DFT results

## monoclinic SrAg6Zn6 in C2/m, monoclinic
HISS results
density of states within about 0.4 eV of the Fermi level: 0.271 states/eV per atom